Simulation summary

Task: estimate the PBE0@PBE result for Ge₂OF₂ in P4₂/nmc.
Answer: calculated smallest direct gap 4.620 eV

Task: estimate the DD-RSH-CAM result for Rb₃KCu₂Sb₂ in Pm.
Answer: calculated smallest direct gap 2.088 eV

Q: What does hybrid DFT (HSE06) give for LiAlC₄N₄ in P4̄3m?
A: The calculated smallest direct gap is 7.805 eV, the shear modulus (Hill average) is 3.82 GPa, the Young's modulus (Hill average) is 10.92 GPa, the elastic constant C11 is 28.64 GPa, the elastic constant C12 is 24.55 GPa and the elastic constant C44 is 5.80 GPa.

Task: estimate the hybrid DFT (HSE06) result for Rb₂Cu₂STe in Amm2.
Answer: calculated smallest direct gap 2.587 eV

Q: What does DFT (LDA) give for ZnS in P4₂/mnm?
A: The calculated smallest direct gap is 2.108 eV.
As measured, ZnS (sphalerite, F-43m) has a band gap of 3.6 eV.

Task: estimate the DFT-PBEsol result for Ag₃PTe₂S₂ in Pc.
Answer: calculated smallest direct gap 0.957 eV

Q: What does DFT (r2SCAN) give for BaSCl in C2/m?
A: The calculated smallest direct gap is 2.727 eV.

Task: estimate the GFN1-xTB (tight binding) result for GeSi₅ in P3m1 (+1.2% uniaxial strain along [11-20]).
Answer: calculated smallest direct gap 0.857 eV

Q: What does AM05 give for greenockite (CdS)?
A: The calculated smallest direct gap is 1.168 eV.
When it is measured, the band gap is 2.4 eV (295 K).

Q: What does HSE12 give for C₄H₁₆B₅NO₁₁ in P1 (+1.5% biaxial strain in the (001) plane, other dimensions held)?
A: The calculated smallest direct gap is 7.705 eV.

Task: estimate the HSE12s result for Be2SnPbAs4 in I-4 (at 1 GPa).
Answer: calculated smallest direct gap 0.859 eV

Q: What does hybrid DFT (HSE06) give for Pb₃Cd₂S₅ in I4/mmm (-0.75% biaxial strain in the (100) plane)?
A: The calculated smallest direct gap is 1.159 eV, the hole mass (harmonic mean over directions) is 0.254 m_e, the energy relative to the unstrained cell is 0.967 meV/atom and the mean in-plane stress, positive in tension is -0.859 GPa.

Q: What does DSH give for KHg2Cl5 in Immm?
A: The calculated smallest direct gap is 3.289 eV.

Task: estimate the hybrid DFT (HSE06) result for GeC in P3m1 (at 2 GPa).
Answer: calculated smallest direct gap 4.345 eV

Q: What does HSE12 give for Ta3SBr7 in Cm (+1.5% uniaxial strain along [010])?
A: The calculated smallest direct gap is 1.872 eV and the median energy of the optical transitions is 6.900 eV.

Q: What does hybrid DFT (HSE06) give for Cd₄HgS₃Te₂ in Cm?
A: The calculated smallest direct gap is 1.008 eV.

Q: What does hybrid DFT (HSE06) give for Sr₂MgO₂I₂ in C2/m?
A: The calculated smallest direct gap is 4.781 eV.

Task: estimate the PBEsol+D3(BJ) result for Bi3SbSeTe5 in Pm (-0.5% biaxial strain in the (001) plane).
Answer: calculated smallest direct gap 0.240 eV

Q: What does hybrid DFT (HSE06) give for Zn2HfGeO6 in R3?
A: The calculated smallest direct gap is 4.466 eV.

Q: What does TPSSh give for CsScSe₂ in Immm (at 8 GPa)?
A: The calculated smallest direct gap is 1.889 eV and the median energy of the optical transitions is 6.022 eV.

Task: estimate the HSE06+D3(BJ) result for C₁₈H₄I₄N₄S₄ in P1̄.
Answer: calculated smallest direct gap 2.198 eV and hole mass (harmonic mean over directions) 3.371 m_e

Q: What does GW (G₀W₀@PBE) give for Ga₂Sc₃N₅ in C2/m (on the lattice of Ga2Al3N5)?
A: The calculated smallest direct gap is 2.389 eV.

Task: estimate the HSE06+D3(BJ) result for C₅FeO₅ in C2/c (at 1.5 GPa).
Answer: calculated smallest direct gap 4.807 eV

Task: estimate the B1WC result for Mo2OsTe4 in P-1.
Answer: calculated smallest direct gap 1.163 eV